Formula & Symmetry & Case & Theory & Remark & Result \\
\hline
NbW5V2 & I4/mmm & - & rMS-RPBEl & - & mean atomic volume 15.4 A^3/atom \\
hexagonal nickel nitride & No. 187 & using the Mn3N cell parameters & LDA & - & magnetic moment per atom 0.11 μB/atom \\
BaSeSO6 & R3 & - & rVV10 & without LO-TO splitting & top zone-centre optical mode 1166 cm⁻¹ \\
tetragonal V3MnP2 & No. 107 & - & HSE06 & doubtful & enthalpy of formation -0.78 eV atom⁻¹ \\
tetragonal Pd2NbHf3 & No. 99 & - & r2SCAN & - & density 12.35 g/cm³; average distance from each atom to its closest neighbor 2.853 Å; unit-cell parameter a 3.183 Å; unit cell dimension c 11.17 Å; Nb-site bond length averaged over the 14 nearest neighbours 3.076 Å \\
CdI2-type vanadium diiodide & - & uniaxial [1-100] strain of +3% & HSE06+D3 & - & calculated VBM–CBM gap 3.53 eV \\
Ag2HgGeSe3Te & Cm & - & LDA & - & calculated VBM–CBM gap 0.00 eV \\
tetragonal lithium gallium sulfide & No. 122 & - & SevenNet-0 (machine-learned potential) & - & enthalpy of formation -1.03 eV atom⁻¹ \\